Computed values

r2SCAN meta-GGA gives monoclinic ordered Hg$_{0.5}$Zn$_{0.5}$Se (space group No. 8) a lowest zone-center optical phonon frequency (negative if imaginary) of 18.96 cm^-1.
DFT (PBEsol) gives LuPd2Ag (space group P4/mmm) a bulk modulus K of 140 GPa.
MACE-MPA-0 (machine-learned potential) gives orthorhombic Cu$_{2}$NiP$_{4}$PtSr$_{4}$ (space group No. 44) (biaxial ε$_{∥}$ = -1%, (001) plane) a ΔE vs. the undeformed cell of 1.797 meV/atom and a mean in-plane stress σ$_{∥}$ (positive = tensile) of -1.388 GPa.
PET-OMat-S (machine-learned potential) gives VTaO4 (space group F222) (remark: not the ground state) a bulk modulus K of 172 GPa.